DFT results

* α-Bi2O3 [P2_1/c], at a pressure of 5 GPa: DFT (PBEsol) calculated band gap 2.05 eV [measured: Bi2O3 (α, monoclinic, P21/c) at ambient pressure: band gap = 2.8 eV]
* Rb2VCl3F [Immm], +1.6% uniaxial strain along [001]: CHGNet 0.3.0 (machine-learned potential) (remark: not the ground state) lowest optical phonon at the zone centre (negative if imaginary) 19.95 cm⁻¹
* BaSrPt2Ga2Sn4 [Amm2]: PET-OMat-S (machine-learned potential) volume 25.4 Å³/atom
* PtCu2 [Fm-3m], on the lattice of PtAl2: DFT (PBEsol) lowest optical phonon at the zone centre (negative if imaginary) 138.2 cm⁻¹